- Sr3AlGaAs4 (Cm): DFT-r2SCAN (remark: doubtful: the cell and its end members may not have kept one structure) formation energy referenced to the C2/m phases of Sr3Ga2As4 and Sr3Al2As4 1.037 meV per atom